First-principles data

| formula | symmetry | method | avg. spin mag. moment per Mn (own + induced) [Bohr magnetons] |
|---|---|---|---|
| monoclinic MnNa2Br6 | P2_1/c, No. 14 | r2SCAN+U+rVV10 | 3 |